Computed values

[r2SCAN+D3(BJ)] Ti3VC3 (space group Cmcm), neutral Ti self-interstitial (Ti_{i}), 28 atoms per supercell, pure elements as reference: E_form = 2.38 eV
[PET-OMAD-S (machine-learned potential)] Ba2Sr2Cu (space group P4/mmm): formation energy = 0.03 eV per atom
[SevenNet-l3i5 (machine-learned potential)] Pt5Al (space group C2/m): bulk elastic modulus = 233 GPa
[GGA-PBEsol] TaTiRu2Ni2Pt2 (space group Cmmm): density of states N(E) averaged over approximately EF ± 0.4 eV = 0.818 states/eV per atom, mixing enthalpy with respect to Pmmm TaRuNiPt and Pmmm TiRuNiPt = -2.939 meV atom⁻¹
[MACE-MPA-0 (machine-learned potential)] Ga3Al5As6Sb2 (space group Cm), Si dopant on a Sb site (Si_{Sb}) (next to 3 Al and 1 Ga), 1-in-6 replacement: energy of substitution = 0.46 eV
[MACE-MPA-0 (machine-learned potential)] MgFe6Ge6 (space group P6/mmm), neutral Ge monovacancy (V_{Ge}) (site 2 of 3), 39 atoms per supercell, pure elements as reference: E_form = 1.74 eV
[r²SCAN] Nb3S4 (space group P6_3/m): density of states N(E) averaged over approximately EF ± 0.4 eV = 0.418 states/eV per atom
[r²SCAN] YAuSi (space group P-6m2), neutral Si antisite on the Au site (Si_{Au}), 36 atoms per supercell, pure elements as reference: E_form = 0.54 eV
[HSE] CrPdAs (space group Pnma), (001) surface, 3.8 Å film: calculated energy band gap = 0.00 eV
[r2SCAN+SOC] NbPdGe (space group P-62m), neutral H interstitial (H_{i}), 27 atoms per supercell, pure elements as reference (remark: doubtful: it includes the strain energy of another functional's geometry): E_form = 0.40 eV
[HSE] InGa6AsSb6 (space group P1): calculated gap between the highest occupied and lowest unoccupied levels = 0.019 eV
[DFT-LDA] BaGeP2 (space group I-42d), neutral P monovacancy (V_{P}), 32 atoms per supercell, pure elements as reference (remark: doubtful: it includes the strain energy of another functional's geometry): E_form = 1.33 eV
[HSE] La4YSe5(110) surface (space group I4/mmm), 6.0 Å slab: calculated energy band gap = 0.00 eV
[r²SCAN] AgZn2AlTe4 (space group I-42m): calculated max. energy gap near EF = 1.579 eV, calculated gap between the highest occupied and lowest unoccupied levels = 1.579 eV
[PET-OMat-S (machine-learned potential)] Cd4Hg6Se4TeS5 (space group Pm): isotropic aggregate VS = 1.522 km s⁻¹, elastic Debye temperature θD = 165.5 K
[HISS] LaYSc2O6 (space group Pmn2_1), neutral La monovacancy (V_{La}), 40-atom supercell: calculated max. energy gap near EF = 3.852 eV, calculated gap between the highest occupied and lowest unoccupied levels = 2.602 eV, cell spin magnetic moment = 3 μB, maximum spin magnetic moment on a single atom = 0.840 μB